Calculated properties

GeO$_2$ (C222$_1$), -2% (001) biaxial strain / HSE06@PBE / calculated E$_g$: 5.4 eV; vs observed: unstrained GeO2 (amorphous): optical gap 5.63 eV
Sn$_2$CSiO$_8$ (C2), +2% (100) biaxial strain / HSE06@PBE / calculated E$_g$: 4.2 eV
Hf$_2$ZrTiO$_8$ (I$\bar{4}$2m), [100] axis strained uniaxially by +1.6% / HSEsol / calculated E$_g$: 4.9 eV
ZnCd$_2$F$_2$Br$_4$ (Pmmm) / PBEsol / calculated E$_g$: 1.6 eV